First-principles data

NiCu5Al4 in Cm, (010) surface, 4.1 Å film
functional: r2SCAN meta-GGA
nearest-neighbor distance averaged over all atoms: 2.421 angstrom
geometric slab thickness excluding atomic radii: 2.306 angstrom
separation of the closest pair of atoms: 2.354 angstrom

(10-10)-oriented Ru3CuAl2 surface in P-3m1, d_slab = 10.9 Å
functional: r2SCAN+D3(BJ)-ATM
density of states N(E) averaged over approximately E_F ± 0.2 eV: 0.793 states/eV per atom

2H-NbSe2 in P63/mmc, Cu substituting for Nb, site fraction 1/8
functional: HSE06+D3(BJ)
remark: doubtful: the cells may differ in a second way, such as a distortion that only some of them made, so their differences needn't come from the stated change
density of states N(E) averaged over approximately E_F ± 0.4 eV: 0.357 states/eV per atom

LaAgIn5 in P4/mmm, neutral La-on-Ag antisite defect, 28-atom cell, chemical potentials of the pure elements
functional: HSE06 hybrid DFT
remark: doubtful: it includes the strain energy of another functional's geometry
formation energy: 1.78 eV

(010)-oriented ordered CaGa1.5Al0.5 surface in Cm, d_slab = 4.5 Å
functional: HSE06 hybrid DFT
theoretical band gap: 0.00 eV

Cu7Au in P-6m2
functional: PET-MAD-S 1.6 (machine-learned potential)
bulk modulus B: 136 GPa

Cs4O5At in I4, neutral interstitial O, periodic cell with 30 atoms
functional: HSE06 hybrid DFT
remark: doubtful: the average over energy may be far from the value at the Fermi level itself, and can even change the other way
density of states N(E) averaged over approximately E_F ± 0.4 eV: 0.233 states/eV per atom

YAgAl2 in C2/m, neutral Y vacancy (16-fold site), 36-atom cell, chemical potentials of the pure elements
functional: r2SCAN meta-GGA
formation energy: 2.81 eV